r²SCAN predicts that the (210) CeNiPb surface (F-43m) (no spin) has a surface formation energy of 1.22 J/m².